First-principles data

rhombohedral MnIr2Ga4 in R-3m, no. 166 by MACE-MPA-0 (machine-learned potential) => elastic stiffness c44 25.92 GPa, ν (Hill average) 0.395, speed of sound (longitudinal, polycrystalline) 4.094 km s⁻¹, vt (polycrystal) 1.703 km s⁻¹, Debye temperature (elastic) 230.5 K
tetragonal SrCaCr2O8 in I-4m2, no. 119 by PET-OMAD-S (machine-learned potential) => elastic stiffness c44 26.77 GPa, ν (Hill average) 0.337, speed of sound (longitudinal, polycrystalline) 5.405 km s⁻¹, vt (polycrystal) 2.680 km s⁻¹, Debye temperature (elastic) 368.3 K
Ti3Cu4SiGe in P-6 by PET-OMAD-S (machine-learned potential) => elastic stiffness c44 93.36 GPa, ν (Hill average) 0.285, speed of sound (longitudinal, polycrystalline) 5.942 km s⁻¹, vt (polycrystal) 3.258 km s⁻¹, Debye temperature (elastic) 453.8 K
cubic CoAu3 in Pm-3m, no. 221 by PBEsol (remark: not the ground state) => elastic stiffness c44 22.64 GPa, largest local spin magnetic moment μ_spin 1.754 Bohr magnetons, ν (Hill average) 0.467
Pt5NiAu4 in P4/mmm by PET-OMat-S (machine-learned potential) => elastic stiffness c44 38.52 GPa, ν (Hill average) 0.414, speed of sound (longitudinal, polycrystalline) 3.494 km s⁻¹, vt (polycrystal) 1.339 km s⁻¹, Debye temperature (elastic) 179.3 K
tetragonal Ti2Cu2WRu3 in P4mm, no. 99, on the lattice of Ta2Ti2WRu3 by r2SCAN => elastic stiffness c44 69.32 GPa, ν (Hill average) 0.217, speed of sound (longitudinal, polycrystalline) 4.167 km s⁻¹, vt (polycrystal) 2.505 km s⁻¹, Debye temperature (elastic) 331.2 K
rhombohedral MoRuCoAl9 in R3, no. 146 by PET-OMat-S (machine-learned potential) => elastic stiffness c44 69.95 GPa, ν (Hill average) 0.388, speed of sound (longitudinal, polycrystalline) 6.110 km s⁻¹, vt (polycrystal) 2.617 km s⁻¹, Debye temperature (elastic) 359.4 K
tetragonal CrPt4Ni3 in I4/mmm, no. 139 by PBEsol => elastic stiffness c44 137.3 GPa, ν (Hill average) 0.304, speed of sound (longitudinal, polycrystalline) 4.993 km s⁻¹, vt (polycrystal) 2.649 km s⁻¹, Debye temperature (elastic) 375.0 K
Mn5SeTe4 in I-4m2, on the lattice of Cd5SeTe4 by MACE-MPA-0 (machine-learned potential) => elastic stiffness c44 20.87 GPa, ν (Hill average) 0.304, speed of sound (longitudinal, polycrystalline) 3.763 km s⁻¹, vt (polycrystal) 1.997 km s⁻¹, Debye temperature (elastic) 202.3 K
hexagonal Nb2V3N5 in P-6m2, no. 187 by PET-OMat-S (machine-learned potential) => elastic stiffness c44 201.1 GPa, ν (Hill average) 0.220, speed of sound (longitudinal, polycrystalline) 9.507 km s⁻¹, vt (polycrystal) 5.699 km s⁻¹, Debye temperature (elastic) 881.4 K
tetragonal CrCuAl in I4mm, no. 107 by r2SCAN (remark: not the ground state; doubtful) => elastic stiffness c44 118.8 GPa
tetragonal Zr4RuCo in I422, no. 97 by PET-OMat-S (machine-learned potential) => elastic stiffness c44 17.18 GPa, ν (Hill average) 0.427, speed of sound (longitudinal, polycrystalline) 4.361 km s⁻¹, vt (polycrystal) 1.555 km s⁻¹, Debye temperature (elastic) 195.7 K
rhombohedral Ni2RuAl4 in R3m, no. 160 by MACE-MPA-0 (machine-learned potential) => elastic stiffness c44 54.51 GPa, ν (Hill average) 0.321, speed of sound (longitudinal, polycrystalline) 6.000 km s⁻¹, vt (polycrystal) 3.084 km s⁻¹, Debye temperature (elastic) 428.9 K
MoPt7 in I4/mmm by MACE-MPA-0 (machine-learned potential) => elastic stiffness c44 91.60 GPa, ν (Hill average) 0.360, speed of sound (longitudinal, polycrystalline) 4.365 km s⁻¹, vt (polycrystal) 2.039 km s⁻¹, Debye temperature (elastic) 273.4 K
rhombohedral Y4PdAu2Zn in R-3m, no. 166 by MACE-MPA-0 (machine-learned potential) => elastic stiffness c44 30.89 GPa, ν (Hill average) 0.314, speed of sound (longitudinal, polycrystalline) 3.747 km s⁻¹, vt (polycrystal) 1.949 km s⁻¹, Debye temperature (elastic) 228.3 K
cubic TiCo4Cu in F-43m, no. 216 by PBEsol => elastic stiffness c44 96.60 GPa, largest local spin magnetic moment μ_spin 1.084 Bohr magnetons, ν (Hill average) 0.315, speed of sound (longitudinal, polycrystalline) 6.112 km s⁻¹, vt (polycrystal) 3.174 km s⁻¹, Debye temperature (elastic) 469.2 K
rhombohedral CoCuAl5 in R3m, no. 160 by PET-OMat-S (machine-learned potential) => elastic stiffness c44 51.95 GPa, ν (Hill average) 0.298, speed of sound (longitudinal, polycrystalline) 6.316 km s⁻¹, vt (polycrystal) 3.386 km s⁻¹, Debye temperature (elastic) 462.1 K
tetragonal CeLu2In3 in P4/mmm, no. 123 by PET-OMat-S (machine-learned potential) => elastic stiffness c44 44.22 GPa, ν (Hill average) 0.317, speed of sound (longitudinal, polycrystalline) 3.007 km s⁻¹, vt (polycrystal) 1.558 km s⁻¹, Debye temperature (elastic) 175.1 K
Ti3Ta2AlC2 in P3m1 by PET-OMat-S (machine-learned potential) => elastic stiffness c44 54.51 GPa, ν (Hill average) 0.288, speed of sound (longitudinal, polycrystalline) 5.553 km s⁻¹, vt (polycrystal) 3.030 km s⁻¹, Debye temperature (elastic) 412.3 K
rhombohedral HfSnPtSe6 in R3, no. 146 by PET-OMat-S+D3(BJ) (machine-learned potential) (remark: doubtful: it relaxed to a cell whose proportions differ from the given one's by over 8%) => elastic stiffness c44 14.43 GPa, ν (Hill average) 0.369
trigonal Ag2PdSn in P3m1, no. 156 by PET-OMat-S (machine-learned potential) => elastic stiffness c44 20.41 GPa, ν (Hill average) 0.409, speed of sound (longitudinal, polycrystalline) 3.184 km s⁻¹, vt (polycrystal) 1.246 km s⁻¹, Debye temperature (elastic) 157.0 K
HfIr5Al4 in P4/mmm by PET-OMat-S (machine-learned potential) => elastic stiffness c44 92.89 GPa, ν (Hill average) 0.294, speed of sound (longitudinal, polycrystalline) 5.057 km s⁻¹, vt (polycrystal) 2.732 km s⁻¹, Debye temperature (elastic) 372.9 K
tetragonal yttrium platinum borocarbide in I4/mmm, no. 139 by PET-OMat-S (machine-learned potential) => elastic stiffness c44 61.38 GPa, ν (Hill average) 0.320, speed of sound (longitudinal, polycrystalline) 5.381 km s⁻¹, vt (polycrystal) 2.771 km s⁻¹, Debye temperature (elastic) 393.2 K
trigonal Ba2PbScTi2O9 in P-3m1, no. 164 by MACE-MPA-0 (machine-learned potential) => elastic stiffness c44 66.30 GPa, ν (Hill average) 0.276, speed of sound (longitudinal, polycrystalline) 6.059 km s⁻¹, vt (polycrystal) 3.372 km s⁻¹, Debye temperature (elastic) 470.2 K